{"formula": "ordered Mg0.25Zn0.75Se", "sg": "P-43m, No. 215", "case": "rhodium-on-zinc substitution, an ordered alloy", "xc": "DD-RSH-CAM", "free-to-bound emission linewidth at room temperature (hole capture in charge state -1) [eV]": 0.34}